First-principles data

Sr3In7Ga4 in P-1, neutral Sr on the In site (5-fold site), 28-atom supercell, referenced to the pure elements by HSE (remark: doubtful: it includes the strain energy of another functional's geometry) -> formation energy 0.50 eV
Al6P5Sb(100) in C2, 5.9-Å-thick slab by r²SCAN -> EA 5.01 eV
Ba2AgAuAs2 in P-6m2, neutral Ba vacancy, 24-atom supercell, referenced to the pure elements by optB88-vdW (remark: doubtful: it includes the strain energy of another functional's geometry) -> formation energy 4.06 eV
AgAu3Sn2S4Te2 in P1 by GGA-PBEsol -> electron band mass 0.24 m₀
FeNi5B6 in Amm2, neutral B vacancy (site 2 of 4), 36-atom supercell, referenced to the pure elements by GGA-PBEsol -> formation energy 0.32 eV
Ca2Pt2In in C2/c, (100) surface, 19.3 Å film by BEEF-vdW -> vacuum work function 3.46 eV
Pd5ZnP in P4/mmm, neutral P on the Zn site, 28-atom simulation cell by HISS -> electronic DOS in a window of about ±0.4 eV centered on the Fermi energy 0.236 states/eV per atom
CaIr2Ge2 in I4/mmm, neutral Ca vacancy, 25-atom simulation cell by HSE -> electronic DOS in a window of about ±0.4 eV centered on the Fermi energy 0.262 states/eV per atom
LaCuO3 in Imma, Pd-on-Cu substitution, site fraction 1/8 by PET-OMat-S (machine-learned potential) -> ΔE_sub 0.15 eV
HfAuIn in P-6m2 by r2SCAN+SOC (remark: doubtful) -> electronic DOS in a window of about ±0.4 eV centered on the Fermi energy 0.443 states/eV per atom
PbMgSnSe3 in C2 by GGA-PBEsol (remark: doubtful: it relaxed to a cell whose proportions differ from the given one's by over 8%) -> absorption edge at α = 10 μm⁻¹ 1.388 eV, reflectance R at λ = 589 nm 52.43 %, refractive index at 589 nm 5.370, k (589 nm) 2.140, refractive index at 193 nm 1.498, k (193 nm) 2.008
Ru5Co3Ge2Si6 in P4mm, Ni-on-Si substitution (site 4 of 6), 8.33% Ni doping by PBEsol+DMFT -> largest paramagnetic-state d-shell local moment at long times 0.268 μ_B, largest instantaneous d-shell moment m_inst 1.432 μ_B
GaAl3B2P6 in C2, C-on-P substitution (next to 2 Al and 2 B), site fraction 1/18 by r²SCAN (remark: doubtful) -> ΔE_sub 2.50 eV
TiSiGe(010) in Fdd2, 8.6-Å-thick slab by r²SCAN -> specific surface energy 1.83 J m⁻²
V4Cr(10-11) in R-3m, 10.3-Å-thick slab by LDA -> vacuum work function 3.92 eV
TaRh in P4/nmm by r2SCAN+SOC -> electronic DOS in a window of about ±0.4 eV centered on the Fermi energy 0.829 states/eV per atom
Sc4GeAsTe2 in P2/m by SOGGA11 -> electronic DOS in a window of about ±0.4 eV centered on the Fermi energy 0.344 states/eV per atom
CrCo2 in Cmcm, (010) surface, 12.8 Å film by GGA-PBEsol -> vacuum work function 5.17 eV
Sr2HgGe in Fm-3m, neutral Sr vacancy, 32-atom cell by GGA-PBEsol -> theoretical energy separation between the highest filled and lowest empty states 0.000 eV
Zr3Ti2S10 in C2/m by r2SCAN+D3(BJ) (remark: doubtful) -> electron band mass 0.89 m₀
Ga2O3 in Pbcn, (100) surface, 7.4 Å film by HSE -> theoretical smallest valence-to-conduction band gap at the same k-point 4.217 eV [lab value: bulk Ga2O3 (β, C2/m): smallest direct gap = 4.9 eV (ARPES)]
Fe7Pt3Ni2 in P2/m, neutral Ni vacancy, 24-atom supercell, referenced to the pure elements by r²SCAN -> formation energy 1.88 eV
ZrNb2VN4 in Pmm2, W-on-Nb substitution (site 1 of 2), site fraction 1/8 by OFR2 (remark: doubtful: it includes the strain energy of another functional's geometry) -> ΔE_sub 1.74 eV
Au2Ag(100) in Pnma, 11.6-Å-thick slab by HISS (remark: doubtful: the k-mesh, or the interpolation on it, may be too coarse) -> vacuum work function 4.56 eV
rhombohedral GeTe, Na-on-Ge substitution, site fraction 1/16 by r²SCAN (remark: doubtful) -> lattice constant c 11.07 Å
CuZn2P2O8(001) in P-1, 6.1-Å-thick slab by HSE -> mean NN distance 1.623 Å, slab thickness d between the centres of the outermost atoms 4.540 Å, minimum atomic pair distance r_min 1.516 Å
Cu8In6Sn6Bi3Sb in Pm by MACE-MPA-0 (machine-learned potential) -> volume per atom 23.6 A^3/atom
Pt3Sn2 in Pnma by GGA-PBEsol -> lowest optical phonon frequency at Γ (imaginary shown as negative) -31.62 cm⁻¹
TaNb3Mn2Ru6 in I4mm by MACE-MPA-0 (machine-learned potential) -> bulk modulus B 213 GPa
Pt7AlGe2 in I4/mmm, (100) surface, 7.9 Å film by LDA (remark: doubtful: it includes the strain energy of another functional's geometry) -> specific surface energy 1.96 J m⁻²
CuGeAsSe(11-20) in R3m, 7.9-Å-thick slab by BEEF-vdW (remark: doubtful: it includes the strain energy of another functional's geometry) -> specific surface energy 0.47 J m⁻²
ordered Mn5Ge1.5Si1.5 in P-62m by PBEsol+DMFT -> largest paramagnetic-state d-shell local moment at long times 2.936 μ_B, largest instantaneous d-shell moment m_inst 3.246 μ_B